Computed values

Crystal & Symmetry & System & Theory & Result \\
\hline
wurtzite gallium arsenide & - & under biaxial strain of +1.5% in the (11$\bar{2}$0) plane & r2SCAN+D3(BJ)-ATM & E$_{strain}$ 5.135 meV/atom; direction-averaged in-plane stress σ$_{ip}$ (positive for tension) 2.399 GPa \\
GaNaRb$_{2}$I$_{4}$ & P2/m, #10 & pressure: 4 GPa & B3LYP & calculated smallest valence-to-conduction band gap at the same k-point 4.145 eV \\